Computed values

With DFT-r2SCAN, we obtain for Mn on Ta's site in TaN (P-6m2) (rich limits set by the pure elements or spontaneous vacancies, ignoring other compounds) (remark: not checked against measurements) a Mn impurity formation energy in the Ta-rich limit, referenced to bulk Mn of 1.97 eV and a Mn impurity formation energy in the N-rich limit, referenced to bulk Mn of -0.68 eV. With PBEsol (partly with r2SCAN force constants) + T-matrix and Boltzmann transport, we obtain for an iron dopant on a carbon site in 4H-SiC (#186) (4H polytype, quasi-cubic (k) C site, charge state +1, 1 unpaired electron, Fe relaxed off-site into an interstitial-beside-vacancy configuration, no free-carrier scattering, 1×10²⁰ cm⁻³, direction-averaged) (remark: the same calculation in r2SCAN missed its lab check on dopants that give free carriers; the defect's scattering is probably a little low; leaves out scattering by the defect's spin or reorientation; may not be converged in the phonon mesh; from a small supercell, whose images affect the defect strongly) a lattice thermal conductivity reduction at 300 K of 72 % and an increase in thermal resistivity at 300 K of 6.0 m K/kW. With RPBE on r2SCAN geometries, we obtain for a germanium dopant on a carbon site in TiC (#225) (element-rich limits at μ$_i$ = μ$_i$(pure element) or where a vacancy formation energy reaches zero, other compounds neglected) (remark: not checked against measurements) a Ge impurity formation energy in the Ti-rich limit, referenced to bulk Ge of 3.02 eV and a Ge impurity formation energy in the C-rich limit, referenced to bulk Ge of 3.52 eV. Calculations on a technetium dopant on an aluminum site in AlN (charge -1, spin 5/2, about C3v symmetry, nucleus: Tc with 4 N at 2.14 to 2.15 Å, part of the defect and with the most spin) with PBEsol on HSE06 geometries (remark: not checked against measurements) yield an e²qQ/h of ⁹⁹Tc of 0.65 MHz. Calculations on a Ga atom (neighbours O at 1.86, 1.90 and 1.93 Å; H at 1.54 Å; nearest metal Ga at 3.21 Å; 1.54 Å from the defect) at interstitial H (charge -1; as H on metal; nearest metals Ga at 1.5 Å, Ga at 2.6 Å, Ga at 2.8 Å, Ga at 3.4 Å and Zn at 3.4 Å) in amorphous phase of In-Ga-Zn-O with 1:2:1 cation stoichiometry with DFT-r2SCAN (remark: such values missed their lab check; a learned potential made the glass; usually not the lowest form at this charge; includes a lasting rearrangement of the glass) yield a NQCC C_Q for Ga-71 of -28.6 MHz and an electric field gradient asymmetry parameter of 0.35. With DFT-r2SCAN, we obtain for Al on Hf's site next to S on O's site in monoclinic HfO2 (P21/c) (charge -1, on the O site with 4 Hf at 2.14 to 2.25 Å) (remark: such values missed their lab check) an O 1s initial-state CLS (binding-energy scale, perfect-crystal reference) of one atom at a distance of 2.1 Å from the defect centre of -0.37 eV, an O 1s initial-state CLS (binding-energy scale, perfect-crystal reference) of one atom at a distance of 2.3 Å from the defect centre of -0.29 eV, an O 1s initial-state CLS (binding-energy scale, perfect-crystal reference) of one atom at a distance of 2.4 Å from the defect centre of -0.37 eV, an O 1s initial-state CLS (binding-energy scale, perfect-crystal reference) of one atom at a distance of 2.5 Å from the defect centre of -0.65 eV, an O 1s initial-state CLS (binding-energy scale, perfect-crystal reference) of one atom at a distance of 2.6 Å from the defect centre of -1.01 eV and an O 1s initial-state CLS (binding-energy scale, perfect-crystal reference) of one atom at a distance of 2.9 Å from the defect centre of -0.25 eV. With DFT-HSE06, we obtain for a complex of a titanium dopant on a gallium site and a carbon dopant on an oxygen site in monoclinic Ga$_2$O$_3$ (charge state 0, S = 1/2, at the Ga site coordinated by 6 O (average distance 2.00 Å) and the O site coordinated by 3 Ga (average distance 1.87 Å), approximately Cs symmetry) (remark: this charge is never the stable one) a total spin population on the C atoms of 0.69 electrons, a total spin population on the Ga atoms of 0.01 electrons, a total spin population on the O atoms of 0.17 electrons and a total spin population on the Ti atoms of 0.12 electrons. Calculations on the H-decorated V_N near the interface between Al$_2$SiO$_5$ and GaN(0001) (Al$_2$SiO$_5$/GaN interface 2, nitrogen-polar (000$\bar{1}$) orientation of the GaN, 0.8 Å into the GaN) with DFT-r2SCAN (remark: one site in one model; one charge is only metastable; the glass itself may hold the carrier; its depth differs with its charge; the same calculation in HSE06 missed its lab check) yield an E$_t$ − E$_v$ (0/-1), GaN of 3.14 eV. With r2SCAN+rVV10, we obtain for rock salt ZnO with Se on 2.08% of the anion sites (stress-free, Zn48O47Se cell) an average volume per cation of 19.62 Å^3. Calculations on interstitial Cl in Ti2N (P42/mnm) (Cl takes a site of N and pushes that atom out, under 1 bar each of HCl and H2, if no compound forms) with RPBE on rescaled r2SCAN geometries (remark: not checked against measurements; the lowest interstitial has a host atom off its site, which may take a high barrier to reach; in the undisturbed crystal it would dissolve less, bind to vacancies more strongly and perhaps move faster) yield a log10 of the equilibrium concentration of dissolved Cl in atoms per host atom at 100 °C of -46.3, a log10 of the equilibrium concentration of dissolved Cl in atoms per host atom at 400 °C of -27.9 and a log10 of the equilibrium concentration of dissolved Cl in atoms per host atom at 800 °C of -19.3. With TASK on r2SCAN geometries, we obtain for Ca-doped GaSb (F-43m, 5.5×10²⁰ cm⁻³, 3.12% of Ga sites substituted) (periodic charge-neutral dopants, lattice of the undoped crystal from vdW-corrected r2SCAN (rVV10), site point group 3m, no spin-orbit coupling) (remark: the same calculation in HSE06 missed its lab check; another form is close in energy, and other methods may prefer it) a calculated band-gap change ΔE$_g$ for jellium hole doping of the pure host to the same carrier concentration of 0.001 eV, a shift of the absorption edge to higher energy in the dopant-free host with the same number of holes in jellium of 0.505 eV, an optical mass m$_{opt}$ with the acceptors replaced by host atoms and jellium at the same hole count of 0.307 m₀ and an unscreened plasma frequency ħω_p (undoped host, same hole density, compensating jellium) of 1.57 eV. Calculations on the aqueous cleavage of the Si-O bond of Si(OH)3-OC2H5 (a cluster model of deposited SiO2) by water (helped by H3PO4) (associative pathway, 3 additional explicit waters, etchant concentration 1 mol/L) with ωB97M-V/C-PCM//B3LYP-D4 (remark: this method missed its lab check) yield an effective activation Gibbs energy at 25 °C (maximum rise above the lowest preceding minimum, reactants included) of 71.3 kJ/mol and a per-bond log10 TST rate (rate in s⁻¹) for 1 M etchant at T = 25 °C of 0.3. With BEEF-vdW on rev-vdW-DF2 geometries, we obtain for an ordered monolayer of the thiol C18H38S (R-SH → RS* + ½ H2, R = octadecyl) on bare WC(0001), ending in W (remark: this kind of calculation missed its lab check) a packing density with the lowest energy per molecule among 3.9, 4.55 and 5.47 of 3.90 molecules/nm². Calculations on gaseous Te(iPr)2 (name: diisopropyltellurium) with G0W0@ωB97X-D3(BJ)//ωB97X-D3(BJ) (remark: not checked against measurements) yield a negative of the energy of occupied level 2 relative to vacuum, counted from the highest, degenerate levels grouped of 9.6 eV, a negative of the energy of occupied level 3 relative to vacuum, counted from the highest, degenerate levels grouped of 10.1 eV, a negative of the energy of occupied level 4 relative to vacuum, counted from the highest, degenerate levels grouped of 12.4 eV, a negative of the energy of occupied level 5 relative to vacuum, counted from the highest, degenerate levels grouped of 12.5 eV, a negative of the energy of occupied level 6 relative to vacuum, counted from the highest, degenerate levels grouped of 13.9 eV and a negative of the energy of occupied level 7 relative to vacuum, counted from the highest, degenerate levels grouped of 14.3 eV. Calculations on a barium dopant on an aluminum site in alpha-AlF$_3$ (#167) with DFT-HSE06 (remark: this charge state isn't settled) yield a minimum Ba–F interatomic distance in charge state +3 of 2.43 Å, a Ba off-site displacement, q = +3 of 1.41 Å, a minimum Ba–F interatomic distance in charge state +1 of 2.35 Å, a Ba off-site displacement, q = +1 of 0.49 Å, a minimum Ba–F interatomic distance in charge state 0 of 2.35 Å and a Ba off-site displacement, q = 0 of 0.75 Å. With RPBE//r2SCAN+rVV10, we obtain for the etch step CF4(g) → CF3 (on 1 O) + F (on 1 W) (CF4 breaking its C-F bond) on m-WO$_3$(001), clean surface (cell area 1.08 nm²) (remark: not checked against measurements) an E$_{ads}$ before reaction (negative = bound) of 0.29 eV and a reaction energy from the separated reactants to the product of 0.88 eV. Calculations on Rh on Si's site in CoSi2 (Fm-3m) with PBEsol on r2SCAN geometries (remark: not checked against measurements) yield a Rh impurity formation energy, referenced to bulk Rh and bulk Si of 0.96 eV. Calculations on the W primary knock-on atom (PKA) in WS$_2$ (2H stacking, CN = 6 (S), 150-atom cell, 0 K, cell parameters from r2SCAN+rVV10, launched in the [-1 0.5 0.5 0.29] direction, 24° off the nearest bond, miss distance 1.0 Å from the S atom 2.2 Å in front, one MD trajectory, 20.6 eV PKA) with RPBE on r2SCAN geometries (remark: not checked against measurements) yield a stored energy E$_{stored}$ of the displacement damage after structural relaxation of 9.43 eV. With HISS + one-dimensional multiphonon theory with HSE06 coupling, we obtain for a complex of interstitial hydrogen and a vacant germanium site in zinc-blende Si$_{0.5}$Ge$_{0.5}$ (ordered alloy, total magnetic moment 1 μB for q = 0 and 0 μB for q = -1) (remark: the same atoms are lower as another defect; the spin is unsure; such values missed their lab check badly, and real capture can be far faster) an electron capture cross section by direct multiphonon emission at 300 K for the defect in charge state 0 of 2.4e-19 cm². With HSE06-D3(BJ)//r2SCAN+rVV10, we obtain for the reaction O-InEt2* + H2O → O-InEt(OH)* + C2H6 (co-reactant's ligand exchange; following O-H* + InEt3 → O-InEt2* + C2H6; the grafted In is bonded to one O and one OH of the surface) on α-cristobalite SiO$_2$(101) with a single-silanol density of 4.9 nm⁻² (simulation cell of area 1.63 nm²) (remark: r2SCAN+rVV10 missed its lab check on barriers) a forward barrier from the adsorbed state of 1.17 eV, a transition state energy E$_{TS}$ referenced to the non-interacting reactants of 0.41 eV and a reverse barrier height measured from the adsorbed product state of 1.07 eV. With RPBE//rev-vdW-DF2, we obtain for the reaction NiCp(NO)* → Ni(Cp)* + NO* on Si-terminated NiSi2(111) precovered with 7.8 H per nm² (A = 1.15 nm²) (remark: the layer rearranges into a higher form than its reference, and a lower one may exist; the reactant is unbound in this method, so this means little) an energy barrier for the surface reaction from the adsorbed initial state of 0.59 eV. Calculations on a scandium dopant on a zirconium site in monoclinic ZrO$_2$ (#14) (total magnetization (μB): 1 for q = 0, 0 for q = -1) with DD-r2SCAN (remark: the same atoms are lower as another defect; the host itself traps this carrier about as well) yield a (−/0) thermodynamic transition level above the valence band edge of 1.04 eV and a (−/0) thermodynamic transition level below the conduction band edge of 4.97 eV. Calculations on Si3Ge (P-4m2) with Sb on 1.04% of the Si sites (3.8×10²⁰ cm⁻³) (ordered alloy, periodic array of neutral dopants, site beside 2 Si and 2 Ge, at the undoped r2SCAN lattice, site symmetry mm2, no spin-orbit coupling) with HSE06 on r2SCAN geometries (remark: not checked against measurements; another form is close in energy, and other methods may prefer it) yield a no. of mobile electrons per dopant atom of 1. Calculations on a freestanding [111]-oriented nanowire, 0.58 nm in diameter, of ScAl (#221) (8 atoms per unit cell, composition Al$_4$Sc$_4$, T = 300 K, transport along the wire axis) with PBEsol on rescaled r2SCAN geometries (remark: not checked against measurements; partly reconstructed from the ideal cut) yield a ballistic-limit conductance (chemical potential shift Δμ = -0.2 eV) of 1.33 G₀, a ballistic-limit conductance (chemical potential shift Δμ = -0.1 eV) of 2.01 G₀, a ballistic-limit conductance (chemical potential shift Δμ = +0.1 eV) of 2.45 G₀ and a ballistic-limit conductance (chemical potential shift Δμ = +0.2 eV) of 2.69 G₀.